WRu2 (P-3m1, no. 164) by RPBE -> density of states within about 0.2 eV of the Fermi energy 0.961 states/eV per atom, mean carrier speed at the Fermi energy 3.666 10⁵ m/s
RhCu3 (R-3m, no. 166), lattice fixed to that of NiCu3 by r²SCAN -> density of states within about 0.2 eV of the Fermi energy 0.608 states/eV per atom, mean carrier speed at the Fermi energy 4.679 10⁵ m/s
ZrTaAlC (P-3m1), on the lattice of TiTaAlC by GGA-PBE -> density of states within about 0.2 eV of the Fermi energy 0.344 states/eV per atom
Pd3Li (Pm-3m), on the lattice of Pd3Sn by GGA-PBE -> density of states within about 0.2 eV of the Fermi energy 1.165 states/eV per atom, mean carrier speed at the Fermi energy 2.748 10⁵ m/s, VRH shear modulus G 24.20 GPa, VRH-averaged elastic modulus E 63.98 GPa, second-order elastic constant C11 77.77 GPa, second-order elastic constant C12 50.95 GPa
LaNi2GaSi (I4mm, no. 107) by RPBE -> density of states within about 0.2 eV of the Fermi energy 0.922 states/eV per atom
HfTiGeSi3 (C2, no. 5), +1% uniaxial deformation along [100], cell otherwise fixed by GGA-PBE -> density of states within about 0.2 eV of the Fermi energy 0.344 states/eV per atom
Ni3Pd (Fm-3m) by revPBE -> density of states within about 0.2 eV of the Fermi energy 1.560 states/eV per atom, mean carrier speed at the Fermi energy 2.413 10⁵ m/s, spin polarization near E_F -71.11 %, highest spin magnetic moment among all atomic sites 0.689 μ_B
InSb (P4/nmm, no. 129), lattice fixed to that of InBi by PBE+D3(BJ) (remark: doubtful) -> density of states within about 0.2 eV of the Fermi energy 0.254 states/eV per atom, mean carrier speed at the Fermi energy 6.008 10⁵ m/s